First-principles data

* InAl3Ga2N6 in #8, biaxial ε∥ = -3%, (001) plane: r²SCAN calculated band gap 3.07 eV